With ωB97X-D3(BJ), we obtain for gaseous SeBr(NH2)⁺ (doublet, cation of: amidobromoselenium) a Se–Br separation of 2.231 Å, a Se–N separation of 1.751 Å and a Br–Se–N valence angle of 100 °.